compound  space group  case  functional  remark  result
YNi2B2C  No. 139  neutral point defect V_Y, Y-rich  r²SCAN  -  formation energy 4.64 eV
luzonite-type InGa3N4  -  point defect O_N  HSE  -  transition level above valence band (+1/0) 2.13 eV; transition level below conduction band (+1/0) 0.02 eV
Y2ZnO4  C2/m  (100) surface, ending in O over O and Y  r²SCAN  -  surface energy 0.71 J/m²
Hf4BN3(110) slab  No. 221  terminated by a half-occupied layer of Hf2N2 over Hf2BN  r²SCAN  -  work function 2.53 eV
Co3Si(10-11) slab  No. 194  terminated by 2 Co over CoSi  r²SCAN  -  moment within spheres of topmost atoms (Co) 1.82 μB
TiCrAs2(01-11) slab  No. 164  terminated by Cr over 2 As  r²SCAN  -  work function 4.11 eV
Ag2ZnSnS4  I-4  Sn on Zn's site  r2SCAN with HSE06 band edges  further charges may be stable  zero phonon line (hole capture at charge +1) 0.90 eV; relaxation energy (hole capture at charge +1) 0.46 eV; mean phonon energy (hole capture at charge +1) 30 meV; lower bound on the Huang Rhys factor (hole capture at charge +1) 15.3; classical barrier to nonradiative capture (hole capture at charge +1) 0.10 eV; emission peak if radiative (hole capture at charge +1) 0.44 eV
BaSr2Ga4  Immm  (011) surface, ending in Ba over Sr and, on the other side, ending in Sr over Ga  r²SCAN  -  mean surface energy 0.76 J/m²; mean tensile surface stress averaged over directions 0.2 N/m
Hf0.625V0.375O2  No. 14  disordered solid solution  r²SCAN  -  mean nearest neighbour distances (Hf–O) 2.12 Å; mean nearest neighbour distances (V–O) 1.98 Å
α-Mg2P2O7(110) slab  -  terminated by O over 3 O, from the bulk band edges  HSE  -  electron affinity 1.07 eV
Zn4P6ON12  I-43m  Al on Zn's site  r2SCAN with HSE06 band edges  -  emission width at 300 K (hole capture at charge 0) 0.54 eV
Y5ScMg4(001) slab  No. 123  terminated by Mg over Y, Mg, Y, Mg and Y and, on the other side, terminated by Y over Sc  r²SCAN  -  mean surface energy 0.90 J/m²; mean tensile surface stress averaged over directions 1.0 N/m